At the PET-OMat-S (machine-learned potential) level, Sn substituting for Bi in SrAgBiSe3 in P21/m (1 in 4) shows an energy of substitution of 0.2 eV. According to HSE, Al1 Sc1 Se2 Te1 in #44 has an atomic volume of 26 A^3/atom. According to PET-OMat-S (machine-learned potential), Ru4 Sc1 Sn3 in #139 has an elastic stiffness c44 of 75.18 GPa, a Voigt-Reuss-Hill Poisson ratio ν_VRH of 0.287, a longitudinal wave velocity of the polycrystalline aggregate of 5.346 km/s, a S-wave velocity of the polycrystalline material of 2.923 km/s and a Debye temperature derived from elastic moduli of 380.1 K. According to GGA-PBEsol, ordered BaSe0.5Te0.5(010) surface in #59 (film 13.5 angstroms in thickness) has a conduction band minimum below the vacuum level of 2.7 eV. According to MACE-MPA-0 (machine-learned potential), Cr1 Nb2 Ru1(110) surface in #123 (film 8.7 angstroms in thickness) has a surface energy γ of 2.1 J/m². At the SG4 level, Ca1 Mg1 S2 in #63 shows a lowest zone-centre optic mode frequency (negative when imaginary) of 83.76 cm-1, an average high-frequency dielectric constant of 5.009 and a long-wavelength index of refraction (isotropic average) of 2.238. At the r²SCAN level, As1 Cr1 Pd1(001) surface in #62 (film 7.5 angstroms in thickness) shows a mean density of states in a window of roughly ±0.2 eV centred on EF of 0.521 states/eV per atom, a spin polarization near the Fermi level of 28.42 % and a largest single-site spin moment (m_max) of 3.594 μ_B. At the HISS level, a neutral Cd vacancy (site 3 of 3) in Cd3ZnS4 in Cc (32-atom cell) shows a calculated widest DOS gap near the Fermi level EF of 1.290 eV, a calculated energy gap between occupied and unoccupied states of 0.353 eV, a net spin magnetization integrated over the cell of 2 μ_B and a largest single-site spin moment (m_max) of 0.530 μ_B. At the r²SCAN level, the Zn_In defect in In1 O4 Pd2 in #15 (sublattice concentration 1/4) shows an energy of substitution of 2.3 eV. At the HSE level, Fe4 Pd3 Pt2(100) surface in #12 (film 16.0 angstroms in thickness) (remark: doubtful) shows a spin polarization near the Fermi level of -30.57 %. According to GAM, the Ta_Ca defect in Ca1 Ge1 Pt1 in #198 (sublattice concentration 1/8) (remark: doubtful: it includes the strain energy of another functional's geometry) has an energy of substitution of 2.6 eV. According to BEEF-vdW, the neutral V_Sc defect in Ge6 Os7 Sc4 in #229 (34-atom supercell, referenced to the pure elements) (remark: doubtful: it includes the strain energy of another functional's geometry) has a formation enthalpy of 4.0 eV.